formula	symmetry	system	theory	highest long-lived on-site d-electron moment in the paramagnetic (PM) phase [μB]	maximum short-time (τ = 0) d-shell moment [μB]	quasiparticle mass enhancement factor m*/m$_{b}$
Cr$_{3}$Fe$_{5}$	Cmmm	-2% biaxial strain parallel to (001)	PBEsol+DMFT	0.567	1.990	1.637